Q: What does r²SCAN+rVV10 give for Er1 Sc2 Se6 Tl3 (C2/m, no. 12)?
A: The energy offset between the first and second valence bands is 0.96 eV.

Q: What does DFT (r2SCAN) give for F7 Na1 Sc2 (Cmmm, no. 65)?
A: The energy offset between the first and second valence bands is 0.02 eV.

Task: estimate the r²SCAN+rVV10 result for C<sub>6</sub>H<sub>6</sub>N<sub>2</sub>O (P2<sub>1</sub>/c, no. 14).
Answer: energy offset between the first and second valence bands 0.00 eV

Task: estimate the r²SCAN+rVV10 result for C<sub>24</sub>H<sub>22</sub>ClNO<sub>3</sub> (P1, no. 1).
Answer: energy offset between the first and second valence bands 0.22 eV

Task: estimate the DFT (r2SCAN) result for Ba1 Ga1 H4 I1 (C2/m, no. 12).
Answer: energy offset between the first and second valence bands 0.21 eV

Q: What does DFT (r2SCAN) give for Ca1 F5 Ga1 (P2<sub>1</sub>2<sub>1</sub>2<sub>1</sub>, no. 19)?
A: The energy offset between the first and second valence bands is 0.00 eV.

Q: What does r²SCAN+rVV10 give for S6 Sn2 Ta1 Tl3 (C2/m, no. 12)?
A: The energy offset between the first and second valence bands is 1.11 eV.

Task: estimate the DFT (r2SCAN) result for Ba3 H9 Li2 Na1 (P-3m1, no. 164).
Answer: energy offset between the first and second valence bands 1.04 eV

Task: estimate the r²SCAN+rVV10 result for Br2 Ca3 Cl6 Mg1 (C2/m, no. 12).
Answer: energy offset between the first and second valence bands 0.02 eV

Q: What does DFT (r2SCAN) give for Ca1 H8 Mg2 Ru1 (P-3m1, no. 164)?
A: The energy offset between the first and second valence bands is 0.78 eV.

Task: estimate the r²SCAN+rVV10 result for C14H10ClN3S2 (P21).
Answer: energy offset between the first and second valence bands 0.00 eV

Q: What does r²SCAN+rVV10 give for Br1 Hg2 I1 S1 (C2/m, no. 12)?
A: The energy offset between the first and second valence bands is 0.12 eV.

Q: What does r²SCAN+rVV10 give for Br6 Cs2 Li2 Sr1 (C2/m, no. 12)?
A: The energy offset between the first and second valence bands is 0.10 eV.

Task: estimate the r²SCAN+rVV10 result for As3 In5 S3 (Pmm2, no. 25).
Answer: energy offset between the first and second valence bands 0.18 eV

Task: estimate the r²SCAN+rVV10 result for H4 Se1 Si1 (Amm2, no. 38).
Answer: energy offset between the first and second valence bands 1.35 eV

Task: estimate the r²SCAN+rVV10 result for Dy1 K2 Sb1 Te4 (P2/m, no. 10).
Answer: energy offset between the first and second valence bands 0.25 eV